Simulation summary

Within r2SCAN, AlCu6Ti5 in Immm ((010) in-plane biaxial strain of +1.6%) is found to have a longest distance from Ti to its first shell of neighbours of 3.157 Å and a strain normal to the (010) plane of -2.149 %. Within HSE06, Ca2O8SnTi2 in C2/m (-3% uniaxial deformation along [001]) is found to have a longest distance from Ti to its first shell of neighbours of 2.145 Å and a mean transverse strain of 1.046 %. Within r2SCAN+D3(BJ), Mo3Se6Te2Ti in Imm2 ((010) in-plane biaxial strain of +1.5%) is found to have a longest distance from Ti to its first shell of neighbours of 2.603 Å and a strain normal to the (010) plane of -1.120 %. Within PBEsol, CrTi2HfN4 in Cmmm (-0.5% uniaxial strain along [010]) is found to have a longest distance from Ti to its first shell of neighbours of 2.126 Å and a mean transverse strain of 0.085 %.